First-principles data

thermal ALD of Ru on Ru(0001) from Ru(acac)3, then AlH3(N(CH3)3), doses: 10 Pa for 2 s then 100 Pa for 10 s, with 5 s purges, acac: acetylacetonate / a mean-field microkinetic model on rev-vdW-DF2 (worse than guessing on published processes) (remark: this model missed its lab check; the model has no sink for the precursor's carbon, so any that stays limits growth; the cycles deposit an excess of the co-reactant's metal, with solid AlN favoured; the co-reactant alone keeps depositing its own metal) / net Ru GPC at 200 °C: 0.00 atoms/nm² / net Ru GPC at 300 °C: 0.00 atoms/nm²
I_Si in the topmost plane of tetragonal WSi2(112) (Si termination), I does not stay on-site when relaxed / r2SCAN+rVV10 on rescaled rev-vdW-DF2 geometries (remark: the same calculation in rev-vdW-DF2 missed its lab check on pure metals) / energy to replace one silicon atom with iodine, referred to gaseous HI less half a molecule of H2 and to solid silicon: -0.77 eV / energy of segregation from the corresponding site 4.4 Å deep to this site (negative if favorable): -5.35 eV
cubic diamond (C), point defect Si_{i} / r2SCAN with HSE06 band edges (remark: a lower state may be missing; not converged with the cell's size; the host's gap may be too narrow) / (+1/0) CTL above the VBM: 1.38 eV / (+1/0) CTL below the CBM: 3.92 eV / (0/−1) CTL above the VBM: 2.98 eV / (0/−1) CTL below the CBM: 2.32 eV
self-trapped holes (a peroxide at charge +2) in amorphous In-Zn oxide (In:Zn = 1:5), on atoms within a few Å of an O site at the top of the valence band, originally bonded to Zn at 1.88 Å, Zn at 2.01 Å, Zn at 2.06 Å, Zn at 2.09 Å / HISS (remark: a learned potential made the glass; not checked against measurements, and a related check on crystals missed; a single hole may be bound too weakly; one site in one model) / (+2/+1) CTL below the CBM: 1.10 eV / (+1/0) CTL below the CBM: 2.11 eV / (+2/+1) CTL above the VBM: 1.77 eV / (+1/0) CTL above the VBM: 0.76 eV
α-Al2O3 (R-3c), point defect B_{Al} / DD-RSH-CAM / nearest-neighbour distance dNN of B (neighbour: O), charge +4: 1.39 Å / B off-site displacement, q = +4: 0.89 Å / nearest-neighbour distance dNN of B (neighbour: O), charge +3: 1.44 Å / B off-site displacement, q = +3: 0.72 Å / nearest-neighbour distance dNN of B (neighbour: O), charge +1: 1.40 Å / B off-site displacement, q = +1: 0.83 Å
Ta (Im-3m), B atoms dispersed at random in the lattice interstices, 3.0 defects per 100 lattice sites, static lattice, directionally averaged / PBEsol + Kubo-Greenwood (remark: not checked against measurements) / ρ0: 17.0 micro-ohm cm / concentration-normalised residual resistivity of the defects: 5.7 μΩ cm per % of sites
a-InZnO (In:Zn = 1:1), O atom (bonded to 3 In and 1 Zn; 2.55 Å from the defect) at interstitial H (charge -1; as H on metal; nearest metals Zn at 1.7 Å, In at 1.8 Å, Zn at 2.5 Å, In at 2.8 Å and Zn at 3.3 Å) / DFT-r2SCAN (remark: not checked against measurements; a learned potential made the glass; usually not the lowest form at this charge; without the cell's charged background, about 0.2 eV higher per unit of positive charge; with the core hole its sign may differ) / O 1s binding energy shift in the initial-state approximation, relative to the O mean in the pristine film: -0.65 eV / initial-state O 1s core-level shift (CLS) from the same atom's binding energy in the pristine structure: -0.14 eV
SiCl3CH2SiCl2 + Cl channel of gas-phase CH2(SiCl3)2 dissociation, parent molecule: bis(trichlorosilyl)methane / r2SCAN-D4//ωB97X-D3(BJ) (remark: not checked against measurements) / BDE(0 K): 4.64 eV
alpha-cristobalite SiO2 (101) surface, single silanol coverage 4.9 /nm², reaction O-Hf(MeCp)2(OMe)* + H2O → O-Hf(MeCp)(OH)(OMe)* + MeCpH (co-reactant's ligand exchange; following O-H* + Hf(MeCp)2Me(OMe) → O-Hf(MeCp)2(OMe)* + CH4; the grafted Hf is bonded to one O of the surface), periodic surface cell, 1.63 nm² / transition-state theory on r2SCAN+rVV10 (remark: this method missed its lab check on barriers; a higher saddle may lie on the way) / log₁₀ of the first-order rate constant for reaction from the adsorbed state, in s⁻¹, at 300 °C: 4.1 / log₁₀ of the first-order rate constant for reaction from the adsorbed state, in s⁻¹, at 400 °C: 5.4
amorphous In-Ga-Zn oxide (In:Ga:Zn = 2:1:1), O atom (bonded to 2 In and 2 Ga; to 2 In and 1 Ga without the defect; 2.19 Å from the defect) at an O vacancy holding two H (charge +2; as one H on metal and a hydroxyl; the missing O was bonded to 2 Ga and 1 Zn; nearest metals Ga at 1.8 Å, Ga at 1.9 Å, Zn at 2.1 Å, Ga at 2.5 Å and Ga at 3.7 Å) / HSE06 on r2SCAN geometries (remark: such values missed their lab check; a learned potential made the glass) / electric quadrupole coupling constant C_Q of the O-17 nucleus: 2.94 MHz
gaseous In(hfac)3, hfac: hexafluoroacetylacetonato / PBE0-D3(BJ) / μ: 0.04 D / E(HOMO): -8.46 eV / calculated H-L gap: 5.08 eV / ZPE: 530.3 kJ mol⁻¹ / standard molar entropy at 298 K: 977 J/(mol K) / harmonic wavenumber of the strongest infrared band: 1699 cm^-1
a-InGaZnO4 (low density, 5.24 g/cc), O atom (bonded to 2 In and 1 Ga; 3.48 Å from the defect) at interstitial H (charge -1; as H on metal; nearest metals Zn at 1.6 Å, Zn at 1.7 Å, Ga at 3.0 Å, In at 3.1 Å and Zn at 3.1 Å) / HSE06 on r2SCAN geometries (remark: such values missed their lab check; a learned potential made the glass; usually not the lowest form at this charge; includes a lasting rearrangement of the glass) / electric quadrupole coupling constant C_Q of the O-17 nucleus: 5.13 MHz
supported Mo_4 cluster on NH2- and NH-covered β-Si3N4(10-10) (4.5 and 4.5 per nm², respectively), putative global minimum, unreacted with the surface / HSE06+D3(BJ)//r2SCAN+rVV10 (remark: the same calculation in r2SCAN+rVV10 missed its lab check; may include a change of the surface itself; rests on an intact structure that is metastable against reacting with the surface) / energy gain per atom on clustering of isolated adatoms (positive if clustering is favorable): 1.87 eV / binding energy per atom relative to free atoms (positive = bound): 2.77 eV / energy cost of dividing into two surface-bound clusters with 2 and 2 atoms: 1.99 eV
HfZrO4 (Pc), C_{O}-Si_{Hf}, ordered alloy, lowest-energy configuration for each charge state / DFT-HSE06 (remark: not checked against measurements) / ΔEf (q = -2, EF = E_VBM) at a hydrostatic volume change ΔV/V0 = -1.5%: 181 meV / ΔEf (q = -2, EF = E_VBM) at a hydrostatic volume change ΔV/V0 = +1.5%: -178 meV / change in defect formation energy at -2% biaxial strain in the (001) plane for charge state -2, with the Fermi level at the VBM: 320 meV / change in defect formation energy at +2% biaxial strain in the (001) plane for charge state -2, with the Fermi level at the VBM: -404 meV / formation energy relative to the unstrained crystal at -1% strain under [100] uniaxial stress, charge -2, Fermi energy at the valence band edge: 18 meV / formation energy relative to the unstrained crystal at +1% strain under [100] uniaxial stress, charge -2, Fermi energy at the valence band edge: -32 meV
polar orthorhombic (Pca21) HfO2 with Mg on 3.12% of the cation sites and compensating vacancies on 1.56% of the O sites, (111) film at -1% biaxial strain, one quasi-random Hf31MgO63 cell, uniform polarization reversal through the tetragonal structure / DFT-r2SCAN (remark: not checked against measurements) / ferroelectric switching barrier: 69.9 meV per formula unit / end-point energy difference of the switching path (final minus initial) at fixed dopant arrangement: 11.0 meV per formula unit / spontaneous polarization Ps (half the switched charge along c): 50.1 μC/cm2
amorphous HfO2 with 6.7 OH/nm², reaction OH* + AcOH → OAc* + H2O (AcOH = acetic acid), surface cell area 1.19 nm², p = 10 Pa / transition-state theory on HSE06-D3(BJ)//r2SCAN+rVV10 (remark: r2SCAN+rVV10 missed its lab check on sticking probabilities; one patch of a glass that a learned potential made; with estimated vibrations) / Arrhenius activation energy of the surface reaction starting from the adsorbed state at 250 °C: 0.21 eV / log10(k/s⁻¹) from the adsorbed state at 250 °C: 11.1 / log10(k_rev/s⁻¹) at 250 °C: 12.9 / lg of the reactive collision probability at the surface at 250 °C: 0.0
bare Mo(110), C atom (in C4H9S; bonded to 3 H and C) of reacted BuSH (split into C4H9S (on Mo) and H (on Mo)), coverage 0.89 per nm² / PBEsol ΔSCF on r2SCAN+rVV10 geometries (remark: its lab check passed, but had no case like this; other products may be lower; the hole is probably overscreened in this small cell) / EB(C 1s) (EF = 0, calibrated to one experimental line): 284.69 eV
orthorhombic Hf0.5Zr0.5O2 between W(001) electrodes, O atom (bonded to 2 Hf at 2.10 to 2.14 Å and 2 W at 2.17 Å; 1.5 Å into the orthorhombic Hf0.5Zr0.5O2 from the electrode's outer plane that the polarization points towards) in a stack / DFT-r2SCAN (remark: one small model of the interface) / ground-state QTAIM charge of O: -1.33 e / electron accumulation on the atom upon its core ionization, counted over bands within approx. 1 eV of the Fermi level: -0.02
the reaction cyclo[CH(SiH3)CHCHCHCH]* → (Cp)* + SiH3* on Si-terminated NiSi2(111) / r2SCAN+rVV10//rev-vdW-DF2 (remark: not checked against measurements) / ΔE_rxn (species adsorbed separately): -0.18 eV
BCl3 adsorbed on CH3-terminated Si(111), with one CH3 on each top Si atom, non-dissociative adsorption, θ = 0.87 nm⁻² / HSE06-D3//r2SCAN+rVV10 (remark: not checked against measurements) / binding energy to the surface (negative if bound): -0.33 eV
F_Ti in TiSi2(111) (C54 phase, Si-terminated, site depth 1.0 Å), a < b < c setting, F relaxes off-site / BEEF-vdW on rescaled rev-vdW-DF2 geometries (remark: the same calculation in rev-vdW-DF2 missed its lab check on pure metals; the clean surface is partly reconstructed) / energy to replace one titanium atom with fluorine, referred to gaseous HF less half a molecule of H2 and to solid titanium: 1.32 eV / energy of segregation from the corresponding site 4.7 Å deep to this site (negative if favorable): -3.27 eV
gas-phase abstraction Ir(MeCp)(chd) + O → Ir(cyclo[C(CH2)CHCHCHCH])(chd) + OH, chd: 1,3-cyclohexadiene / transition-state theory with Eckart tunneling on ωB97M-V//ωB97X-D3(BJ) (remark: not checked against measurements; a lower saddle may exist) / log10 of the ratio of reaction rate to collision rate at 100 °C in the high-pressure limit: -4.2 / log10 of the ratio of reaction rate to collision rate at 200 °C in the high-pressure limit: -4.0 / log10 of the ratio of reaction rate to collision rate at 300 °C in the high-pressure limit: -3.9 / log10 of the ratio of reaction rate to collision rate at 400 °C in the high-pressure limit: -3.8
reaction Co(Me-amd)2* → Co(CH3NC(CH3)NCH2)(Me-amd)* + H* on Al/Co-terminated CoAl(110), Me-amd: N,N'-dimethylacetamidinate / RPBE//rev-vdW-DF2 (remark: this method puts whole depositions too far uphill) / ΔE_rxn (species adsorbed separately): -0.60 eV
otherwise clean GaN(10-10), reaction SiH3* + H* → SiH2* + H2(g) (elimination from an adsorbed fragment; the group's H leaves with the other site's H) at two bonded surface atoms (Ga-H and N-SiH3), 1.32 nm² cell / r2SCAN+rVV10 (remark: not checked against measurements) / reaction energy to the separated products: 2.38 eV / energy change of reaction up to the adsorbed products: 2.11 eV / energy of desorption of the gaseous product: 0.26 eV